At the a photovoltaic cell's simulation (drift-diffusion, with HSE06's gap and AMSET on r2SCAN's bands) level, MgIn2Te4 (I-4) (light: 520, lifetime: 1, gap: HSE06, bands: semilocal) shows a cell efficiency under the laser at 520 nm of 49.0 %, an open-circuit voltage under the laser at 520 nm of 1.38 V, a short-circuit current per watt under the laser at 520 nm of 411 mA/W and a fill factor under the laser at 520 nm of 87 %.